Computed values

According to r2SCAN+D3(BJ), 1T-ZrSe₂ has a structural energy difference relative to the P42/nmc form of -274.0 meV per atom.